DFT results

4H-SiC, (V_C–Sc_Si) defect complex, 4H polytype, charge -2, spin 1/2, on the hexagonal site of C and the quasi-cubic site of Si, about Cs symmetry, nucleus: Si with 4 C at 1.87 to 1.89 Å, 5.83 Å from the atom with the most spin, mean of 2 alike
functional: PBEsol on HSE06 geometries
net spin on the atom (in its Voronoi cell): 0.004 electrons

zinc-blende GaAs (space group F-43m), Ga on As's site next to Ga on As's site, charge +1, spin 1/2, about Cs symmetry, nucleus: Ga with 4 Ga at 2.56 to 2.91 Å, part of the defect and with the most spin
functional: r2SCAN on HSE06 geometries
remark: the ground state is unsure
net spin on the atom (in its Voronoi cell): 0.219 electrons

bixbyite Y2O3, Sb_Y, charge +1, spin 1/2, on the Y site with 6 O at a mean 2.28 Å, about C3 symmetry, nucleus: Y with 6 O at 2.27 to 2.31 Å, 5.3 Å from the atom with the most spin, mean of 3 alike
functional: HSE06 hybrid DFT
remark: this charge is never the stable one
net spin on the atom (in its Voronoi cell): 0.001 electrons

hexagonal La2O3 (space group P-3m1, trigonal), Cr_La, charge +1, spin 1, about C3v symmetry, nucleus: La with 7 O at 2.33 to 2.69 Å, 3.38 Å from the atom with the most spin, mean of 3 alike
functional: r2SCAN on HSE06 geometries
net spin on the atom (in its Voronoi cell): 0.004 electrons

m-HfO2, (S_O–C_O) defect complex, charge -1, spin 1/2, on the O site with 4 Hf at a mean 2.20 Å and the O site with 3 Hf at a mean 2.08 Å, about C1 symmetry, nucleus: Hf with 6 O at 2.10 to 2.23 Å, 1 C at 2.20 Å and 1 S at 3.02 Å, 2.2 Å from the atom with the most spin
functional: PBEsol on HSE06 geometries
remark: this charge is never the stable one
net spin on the atom (in its Voronoi cell): 0.005 electrons

HfZrO4 (space group Pc), Al on Zr's site next to Ta on Hf's site, polar orthorhombic phase, Hf and Zr in alternate (001) planes, charge -1, spin 1/2, about C1 symmetry, nucleus: Hf with 7 O at 2.09 to 2.32 Å, 3.42 Å from the atom with the most spin
functional: r2SCAN on HSE06 geometries
net spin on the atom (in its Voronoi cell): 0.012 electrons

beta-Ga2O3, Mn_Ga, charge -1, spin 5/2, on the Ga site with 6 O at a mean 2.00 Å, about Cs symmetry, nucleus: Mn with 6 O at 2.06 to 2.25 Å, part of the defect and with the most spin
functional: r2SCAN on HSE06 geometries
net spin on the atom (in its Voronoi cell): 4.575 electrons

monoclinic ZrO2, (Nb_Zr–F_O) defect complex, charge +1, spin 1/2, on the O site with 3 Zr at a mean 2.09 Å, about C1 symmetry, nucleus: Zr with 7 O at 2.05 to 2.26 Å, 3.4 Å from the atom with the most spin
functional: HSE06 hybrid DFT
net spin on the atom (in its Voronoi cell): 0.003 electrons
net s spin on the atom (in its PAW sphere): 0.002 electrons
net d spin on the atom (in its PAW sphere): 0.002 electrons

zinc-blende SiGe (space group F-43m), Re on Si's site, an ordered alloy, charge +1, spin 1, about Td symmetry, nucleus: Re with 4 Ge at 2.46 Å, part of the defect and with the most spin
functional: DD-PBE0 on HSE06 geometries
net spin on the atom (in its Voronoi cell): 1.656 electrons

InP, Ga_P, charge 0, spin 1, about C3v symmetry, nucleus: In with 4 P at 2.56 Å, 4.92 Å from the atom with the most spin, mean of 3 alike
functional: r2SCAN on HSE06 geometries
remark: the ground state is unsure
net spin on the atom (in its Voronoi cell): -0.002 electrons

rutile SnO2 (space group P42/mnm, tetragonal), Cr_Sn, charge +2, spin 1, about C2v symmetry, nucleus: Sn with 6 O at 2.02 to 2.21 Å, 4.08 Å from the atom with the most spin, mean of 2 alike
functional: r2SCAN on HSE06 geometries
net spin on the atom (in its Voronoi cell): -0.007 electrons

Ge, (V_Ge–N_Ge) defect complex, at the measured lattice, charge -2, spin 1/2, about Cs symmetry, nucleus: Ge with 3 Ge at 2.48 to 2.53 Å, with the most spin, mean of 2 alike
functional: HSE06 hybrid DFT
remark: probably depends on the cell's size; sensitive to the k-mesh
net spin on the atom (in its Voronoi cell): 0.173 electrons
net s spin on the atom (in its PAW sphere): 0.052 electrons
net p spin on the atom (in its PAW sphere): 0.063 electrons

rutile (TiO2), (Mg_Ti–F_O) defect complex, charge 0, spin 1/2, about C1 symmetry, nucleus: F with 1 Mg at 2.01 Å and 2 Ti at 2.09 to 2.11 Å, part of the defect, 2.6 Å from the atom with the most spin
functional: PBEsol on HSE06 geometries
remark: this charge is never the stable one
net spin on the atom (in its Voronoi cell): 0.000 electrons

hafnon (HfSiO4), (P_Si–N_O) defect complex, charge -1, spin 1/2, about C1 symmetry, nucleus: P with 3 O at 1.55 to 1.58 Å and 1 N at 1.56 Å, part of the defect, 3.65 Å from the atom with the most spin
functional: PBEsol on HSE06 geometries
remark: this charge is never the stable one; not a gapped ground state in this method
net spin on the atom (in its Voronoi cell): 0.015 electrons

tetragonal SrTiO3 (space group I4/mcm), Tc on Ti's site, charge +2, spin 1/2, about C1 symmetry, nucleus: Ti with 6 O at 1.89 to 2.01 Å, 3.94 Å from the atom with the most spin
functional: HSE06 hybrid DFT
remark: some of the distortion may be the host's own
net spin on the atom (in its Voronoi cell): 0.003 electrons
net d spin on the atom (in its PAW sphere): 0.003 electrons

Si, (Si_i–Bi_Si) defect complex, charge 0, spin 1/2, about Cs symmetry, nucleus: Si with 4 Si at 2.29 to 2.45 Å and 1 Bi at 3.06 Å, part of the defect, 3.06 Å from the atom with the most spin
functional: r2SCAN on HSE06 geometries
net spin on the atom (in its Voronoi cell): 0.060 electrons